DFT results

Formula; Case; Method; Linear-response MFA antiferromagnetic transition temperature T_N [K]; Weiss temperature from linear-response exchange parameters [K]; Magnon velocity from linear response [km s⁻¹]; measured
zincblende cobalt(II) oxide; transition: Néel; r2SCAN+U linear response; 147; -480; 14.9; CoO (Fm-3m): Curie-Weiss temperature = -330 K (fcc magnetic ion lattice)